With r²SCAN on r²SCAN+rVV10 geometries, we obtain for an O atom (in a molecule with no bond to the surface; bonded to C; accepting an H bond from O) of intact adsorbed EtCOOH on amorphous SiO2 with 4.1 OH groups/nm² (θ = 0.69 nm⁻²) (remark: one small patch, and a learned potential made the glass; the surface is metastable, as it has a lower form) a ground-state q_Bader(O) of -1.25 e, an O Bader charge (core-hole state, incl. hole charge) of -0.70 e and a core-hole-induced increase in the adsorbate's Bader electron count (overestimates CT) of 0.09.

With r²SCAN on r²SCAN+rVV10 geometries, we obtain for a surface O atom (bonded to 2 Hf, and to C of the adsorbate; 0.6 Å below the adsorbate-free surface's top heavy atom) beside intact adsorbed CoCp(CO)2 on hydroxylated m-HfO2(-111) with terminal and bridging OH coverages of 2.3 and 2.3 nm⁻² (θ = 0.76 nm⁻²) (remark: a bond of the surface opens; less sure, as electrons probably drifted into a level that the hole pulls down) an O Bader charge (core-hole state, incl. hole charge) of -0.78 e.